First-principles data

Ta₄ReNiC₄ (P4/nmm) | r2SCAN | magnetic moment per atom 0.00 μB/atom
Li₄CuFe₃O₈ (R-3m) | r²SCAN+U | magnetic moment per atom 0.00 μB/atom
D019 YAl3 (P63/mmc) | r2SCAN | magnetic moment per atom 0.00 μB/atom
thorium oxydifluoride (Pm) | r2SCAN | magnetic moment per atom 0.00 μB/atom
Tl₂HfF₆ (Fm-3m) | r²SCAN+U | magnetic moment per atom 0.00 μB/atom
IrZn (P6₃/mmc) | r2SCAN | magnetic moment per atom 0.00 μB/atom
TlI3Cl6 (R-3) | r2SCAN | magnetic moment per atom 0.00 μB/atom
Lu₂AgRuO₆ (Pnnm) | r2SCAN | magnetic moment per atom 0.00 μB/atom
ferric vanadate (I-4) | r²SCAN+U | magnetic moment per atom 0.00 μB/atom
CaFe₃O₅ (C2/m) | r2SCAN (remark: the magnetic order is undecided) | magnetic moment per atom 0.00 μB/atom
(HPOF2)(PF3) (P21/m) | r²SCAN+D4 | magnetic moment per atom 0.00 μB/atom
Cs₂NaTlF₆ (Fm-3m) | r²SCAN+rVV10 | magnetic moment per atom 0.00 μB/atom
Ni₅F₁₂ (P312) | r²SCAN+U | magnetic moment per atom 0.00 μB/atom
Sc₂Zr₂NS₃ (R3m) | r2SCAN | magnetic moment per atom 0.00 μB/atom
hypochlorous acid (P2₁2₁2₁) | r²SCAN+D4 | magnetic moment per atom 0.00 μB/atom
LiC₂ (P6/mmm) | PBE | magnetic moment per atom 0.00 μB/atom
FeScO₂(OH)₂ (Fdd2) | r²SCAN+U | magnetic moment per atom 0.00 μB/atom
Li2CuN (Pbcm) | HSE06 | magnetic moment per atom 0.00 μB/atom
CsMoF₄ (Immm) | r2SCAN | magnetic moment per atom 0.00 μB/atom
NaFeF3 (Pnma) | r²SCAN+U | magnetic moment per atom 0.00 μB/atom
orthorhombic caesium molybdate | r²SCAN+U | magnetic moment per atom 0.00 μB/atom
Ra₂CrNbO₆ (Fm-3m) | r²SCAN+U | magnetic moment per atom 0.00 μB/atom
ZrIrB (Pnma) | PBE | magnetic moment per atom 0.00 μB/atom
LaAg3Fe4O12 (Im-3) | r2SCAN | magnetic moment per atom 0.00 μB/atom
bismuth monotelluride (Fm-3m) | r²SCAN+rVV10 | magnetic moment per atom 0.00 μB/atom
Mg₂Co₃Ni (Cmcm) | r2SCAN | magnetic moment per atom 0.85 μB/atom
Sr₂AgSb (Fm-3m) | r2SCAN | magnetic moment per atom 0.00 μB/atom
ScPtCu (Cmcm) | r2SCAN | magnetic moment per atom 0.00 μB/atom
LiMg₂NTe (P4/mmm) | PBE | magnetic moment per atom 0.00 μB/atom
Lu₂VW₂Si₄ (P2₁/c) | PBE | magnetic moment per atom 0.00 μB/atom
La₂SnS₄ (I-42d) | r²SCAN+rVV10 | magnetic moment per atom 0.00 μB/atom
KCdP₇ (R3) | r2SCAN | magnetic moment per atom 0.00 μB/atom